MACE-MPA-0 (machine-learned potential) predicts that Fe<sub>3</sub>Co<sub>3</sub>Mg<sub>2</sub>C<sub>2</sub> (P-4m2) (remark: without LO-TO splitting) has a highest Γ-point phonon frequency of 547 cm-1. SevenNet-l3i5 (machine-learned potential) gives NiCoGeSi (Pmm2) (-2.25% uniaxial strain along [100]) a ΔE vs. the undeformed cell of 1.177 meV per atom and a uniaxial tensile stress (negative in compression) of -1.489 GPa. DFT (LDA) gives Mo<sub>2</sub>LiO<sub>4</sub> (Fd-3m) (remark: doubtful: it includes the strain energy of another functional's geometry) an enthalpy of formation of -2.12 eV/atom. DFT-PBEsol predicts that ordered Co<sub>2</sub>Si<sub>0.75</sub>Ge<sub>0.25</sub> (Pm) (spins alternating (010) planes) has a volume of 10.4 Å3/atom. PBE+D3(BJ) predicts that GaCuSTe (I2<sub>1</sub>2<sub>1</sub>2<sub>1</sub>) has a volume of 22.7 Å3/atom. DFT-r2SCAN gives SnPbCSe (R3m) (at 2 GPa) a calculated electronic band gap of 0.40 eV. TPSS predicts that SnSi5 (P3m1) (+2.4% biaxial strain in the (0001) plane, other dimensions held) has a ΔE vs. the undeformed cell of 14.81 meV per atom and an average in-plane normal stress (+ tensile, − compressive) of 4.239 GPa. B3LYP gives InAlN2 (P3m1) (at 6 GPa) a calculated direct gap E<sub>g</sub>,dir of 2.557 eV. As measured, Al0.5In0.5N (alloy, wurtzite, P63mc) has an optical gap of 2.56 eV (film, sputtered on sapphire, degenerate n-type 10^20-10^21 cm-3, Burstein-Moss shifted). DFT-PBE predicts that ordered Si<sub>0.5</sub>Ge<sub>0.5</sub> (Imm2) has a ρ of 3.604 g/cm3, a mean nearest-neighbour (NN) spacing of 2.397 angstrom, a cell length a of 3.956 angstrom, a unit-cell parameter b of 6.849 angstrom, a c of 6.851 angstrom and an average Ge-site bond length (4 nearest neighbors) of 2.447 angstrom. DFT-PBE gives Fe<sub>6</sub>ZrSi<sub>6</sub> (Cmmm) (+1.5% uniaxial strain along [1-100]) (remark: doubtful) a magnetic moment per atom of 0.00 Bohr magnetons per atom. GLLB-SC predicts that Si<sub>2</sub>CGe (I-42d) (+2% biaxial strain in the (001) plane, other dimensions held) has a harmonic mean of the directional hole effective masses of 0.466 mₑ. DFT-r2SCAN gives Au<sub>7</sub>InO<sub>4</sub> (C2/m) an incompressibility of 80 GPa. DFT (LDA) gives Nb<sub>4</sub>CN<sub>3</sub> (Pmm2) a DOS within ~0.2 eV of E<sub>F</sub> of 0.392 states/eV per atom. PET-OMAD-S (machine-learned potential) gives PdTe2 (P-3m1) (+1.12% shear strain between [1-100] and [0001]) (remark: without LO-TO splitting) a highest Γ-point phonon frequency of 180 cm-1. PBE+U gives VTl<sub>2</sub>LiF<sub>6</sub> (C2/c) a maximum atom-resolved spin moment of 1.900 μ_B. DFT-PBE predicts that KScSTe (R3m) (+1.5% uniaxial strain along [11-20], other dimensions held) has a calculated electronic band gap of 0.78 eV.